## rhombohedral Bi<sub>2</sub>Sb<sub>2</sub>Te<sub>3</sub>Se<sub>3</sub> (R3m, no. 160), plane: (1 0 1), donors: 5, acceptors: 5, bias: 0.3, share: 50
Kwant, on bands from HSE06's form (at 50% exact exchange) with spin-orbit coupling results
tunnel current density J<sub>tun</sub> at a reverse voltage of 0.3 V: 7.06 log₁₀ of A/cm²
zero-bias tunnelling resistance-area product R<sub>0A</sub>: -7.4 log₁₀ of Ω cm²
tunnel diode peak current density J<sub>P</sub>: 6.3 log₁₀ of A/cm²